tetragonal AgNaSiTe4Zn (space group I-4, no. 82)
functional: PET-OMat-S (machine-learned potential)
remark: without LO-TO splitting
ω_max(Γ): 333 cm⁻¹

tetragonal MoNbTaW (space group I4/mmm, no. 139)
functional: DFT (PBEsol)
formation energy per atom: -0.1 eV per atom

MgMnCo2 (space group P4/mmm), -1.5% biaxial strain in the (001) plane
functional: DFT (PBEsol)
density of states N(E) averaged over approximately E_F ± 0.2 eV: 0.740 states/eV per atom
average band velocity magnitude at E_F: 2.149 10⁵ m/s
spin polarization around the Fermi energy: 67.94 %
largest local spin magnetic moment μ_spin: 1.928 μ_B
energy difference ΔE with respect to the unstrained lattice: 3.833 meV/atom
average in-plane stress (tensile positive): -3.445 GPa

cubic O6PdSr2Zr (space group Fm-3m, no. 225)
functional: LC-ωPBE
G_VRH: 108.6 GPa
E_VRH: 274.0 GPa
stiffness matrix element C11: 397.0 GPa
stiffness matrix element C12: 89.07 GPa
stiffness matrix element C44: 85.69 GPa
max. Γ phonon freq. (computed cell): 879.9 cm⁻¹

orthorhombic Al3AsGaSb3 (space group Amm2, no. 38), P = 1 GPa
functional: HSE06 hybrid DFT
calculated minimum direct band gap: 0.551 eV

rhombohedral Ba4OSe3 (space group R-3m, no. 166)
functional: r2SCAN meta-GGA
formation energy per atom: -2.4 eV per atom

tetragonal B3N2P (space group I-4m2, no. 119)
functional: PET-OMat-S (machine-learned potential)
formation energy per atom: -0.5 eV per atom

trigonal ordered Sn0.25Ge1.75Pb (space group P3m1, no. 156)
functional: HSE06 hybrid DFT
volume: 30 Å3/atom

tetragonal Ag2Cu2Te4Ti (space group I-42m, no. 121), biaxially strained by -0.75% in the (001) plane
functional: HSE06 hybrid DFT
softest optical mode frequency at q = 0 (negative if unstable): 43.40 cm⁻¹

LiReCl6 (space group C2/m)
functional: r2SCAN+rVV10
volume: 23 Å3/atom

orthorhombic AlAs2In4P3 (space group Imm2, no. 44)
functional: PET-OMAD-S (machine-learned potential)
remark: without LO-TO splitting
ω_max(Γ): 382 cm⁻¹

SnGe12Si3 (space group P3m1)
functional: PET-MAD-S 1.6 (machine-learned potential)
volume: 23 Å3/atom